crystal & symmetry & functional & calculated electronic band gap [eV] \\
\hline
monoclinic AgFeO$_4$Se & P2$_1$/c & r²SCAN+U+rVV10 & 1.9 \\